formula & method & remark & formation energy (against Mo(s), CH4(g), NH3(g) and H2(g)) [eV] \\
\hline
Mo((CH3)3CN)(N(CH3)2) adsorbed on Mo(111) & r2SCAN+rVV10//rev-vdW-DF2 & the same calculation in rev-vdW-DF2 missed its lab check & 1.73 \\